Simulation summary

formula  system  functional  remark  solution energy (taking up hexagonal Nd2O3 and giving off monoclinic HfO2) [eV per Nd]  absolute change in vacuum-level offset upon doping [eV]
free-standing (101) slab of tetragonal (P42/nmc) HfO2 with 6 cation layers  3.6 × 3.6 × 5.2 Å cell setting, adsorbate-free, 2 Hf-site Nd dopant(s) and 1 vacant O site(s) per 45 Å² cell, dopants at mid-thickness  PBEsol on r²SCAN+rVV10 geometries  not checked against measurements; includes the doped film's leaving its phase  -0.638  0.41